First-principles data

A Zn atom (bonded to 4 O; 3.80 Å from the defect) at interstitial H (charge -1; as a hydroxyl; nearest metals Ga at 2.5 Å, Ga at 2.7 Å, In at 2.7 Å, Ga at 3.3 Å and Zn at 3.3 Å) in low-density a-InGaZnO4 (ρ = 5.24 g/cm³) was studied in r²SCAN (remark: such values missed their lab check; a learned potential made the glass; metals trap two of the electrons, and in HSE06 such forms are almost never as stable as charge +1; includes a lasting rearrangement of the glass), where its ⁶⁷Zn quadrupolar coupling constant C_Q equals 39.9 MHz and its asymmetry parameter of the nuclear quadrupole interaction equals 0.42.